With a collision-limit estimate on ωB97M-V//PBE0-D3(BJ), we obtain for the gas-phase reaction SbFCl2 → SbCl2 + F (remark: not checked against measurements) a log10 of an upper bound on the high-pressure rate constant in s⁻¹ (200 °C) of -32.7, a log10 of an upper bound on the high-pressure rate constant in s⁻¹ (300 °C) of -24.1 and a log10 of an upper bound on the high-pressure rate constant in s⁻¹ (400 °C) of -18.0. With r2SCAN+rVV10, we obtain for the etch step (*Si)SiBr3 → *SiBr + SiBr2(g) (SiBr2 leaving; once the site has reacted with 2 HBr) on Si(100)-(2×1), with one H on each dimer atom (1.18 nm² cell) (remark: its k-points omit Γ, so the gap may be too wide; may include the relief of strain in an etched pit) a highest occupied level of the slab (after the step, with any gaseous product gone, relative to vacuum) of -5.41 eV and a lowest unoccupied level of the slab (after the step, with any gaseous product gone, relative to vacuum) of -3.56 eV. With RPBE//r2SCAN+rVV10, we obtain for the reaction Hf(PEt3)* + 4 Cl* → Hf vacancy + HfCl4(PEt3)(g) at a top Hf atom (originally bonded to 4 O and 3 Cl) on chlorinated monoclinic HfO2(-111), with 9.2 Cl per nm² (1.31 nm² cell) (remark: not checked against measurements; a state may be metastable; includes the strain of a crowded layer; may include a rearrangement of the surface) a desorption energy of the etch product of -0.77 eV. With PBEsol ΔSCF on r2SCAN+rVV10 geometries, we obtain for a Xe atom (no bond to the surface) of reacted XeF2 (split into Xe (with no bond to the surface) and 2 × F (on Mo)) on (110) surface of molybdenum with a 2×1 superstructure of oxygen in threefold hollows at half-monolayer coverage (surface coverage 0.89 nm⁻²) (remark: not checked against measurements; other products may be lower) a core-level Xe 3d5/2 binding-energy shift (relative to Xe bonded to 2 F in gaseous XeF2, after adding the adsorbate-free surface's work function) of -4.53 eV.